First-principles data

Q: What does vdW-DF give for MnBi2Se2Te2 (R3m)?
A: The largest spin moment on one atom is 4.489 μB.

Q: What does PBE give for In4Sb3As (P-43m) (remark: doubtful)?
A: The highest zone-centre vibration of the computed cell is 178.4 cm⁻¹.

Q: What does PBEsol give for a (0001) film of Nb2Mn (about 11 Å thick ({111} on the underlying cubic axes), with Zr for the outermost Nb)?
A: The density of states within about 0.2 eV of the Fermi level is 1.037 states/eV per atom.

Q: What does PW91 give for the (010) RbKCu2O4 surface (Amm2) (film 7.0 angstroms in thickness) (remark: doubtful: it includes the strain energy of another functional's geometry)?
A: The surface energy is 0.32 J/m2.

Task: estimate the rigid-ion Morse (force field) result for the (001) ZnSnO3 surface (C2/m) (film 11.8 angstroms in thickness).
Answer: surface energy 1.06 J/m2

Task: estimate the WC result for a two-dimensional structure of GeS.
Answer: ionization potential 4.68 eV

Task: estimate the r2SCAN result for the (101) SrCo2P2 surface (I4/mmm) (film 10.6 angstroms in thickness) (remark: doubtful: it includes the strain energy of another functional's geometry).
Answer: surface energy 1.27 J/m2

Q: What does vdW-DF give for a neutral oxygen interstitial defect in Nb3W2C2N3 (P3m1) (40-atom supercell)?
A: The density of states within about 0.4 eV of the Fermi level is 0.175 states/eV per atom.

Task: estimate the r2SCAN result for a neutral missing oxygen atom (site 8 of 8) in ZrTi3O8 (Pm) (24-atom supercell, elemental reference states) (remark: doubtful: it includes the strain energy of another functional's geometry).
Answer: formation energy 5.99 eV

Task: estimate the PET-OMat-S (machine-learned potential) result for Hg3Cd2SeTe4 (Cm).
Answer: shear modulus (Hill average) 13.78 GPa, Young's modulus (Hill average) 36.43 GPa, highest zone-centre vibration of the computed cell 148.1 cm⁻¹, Poisson's ratio (Hill average) 0.322, longitudinal speed of sound in a polycrystal 2.811 km/s and transverse speed of sound in a polycrystal 1.440 km/s

Task: estimate the revPBE result for a tungsten atom occupying a titanium lattice site in BeTiNi2 (P4/mmm) (25% W doping).
Answer: density of states within about 0.4 eV of the Fermi level 0.611 states/eV per atom

Q: What does GFN1-xTB (tight binding) give for CuAgBr2 (P-4m2)?
A: The shear modulus (Hill average) is 7.51 GPa, the Young's modulus (Hill average) is 21.33 GPa, the Poisson's ratio (Hill average) is 0.419, the longitudinal speed of sound in a polycrystal is 3.307 km/s, the transverse speed of sound in a polycrystal is 1.232 km/s and the elastic Debye temperature is 137.5 K.

Q: What does PBE give for a neutral missing germanium atom (site 4 of 4) in GeSi2 (Pm) (24-atom supercell)?
A: The mean outward shift of the defect site's first shell of neighbours is -0.070 Å and the largest shift of a host atom is 0.294 Å.

Q: What does PBEsol give for Hf2Zr4TiNbO16 (Imm2)?
A: The magnetic moment is 0.01 μB/atom.

Q: What does PBE give for the (11-20) WC-type NbN surface (P-6m2) (film 8.9 angstroms in thickness)?
A: The mean distance to the nearest neighbour is 2.159 Å, the distance between the film's outermost nuclei is 7.213 Å and the shortest distance between two atoms is 2.058 Å.

Q: What does PBE give for Mg5In2 (C2/m)?
A: The lattice constant a is 15.90 Å, the lattice constant b is 6.233 Å, the lattice constant c is 7.429 Å and the β of the conventional cell is 117.1 °.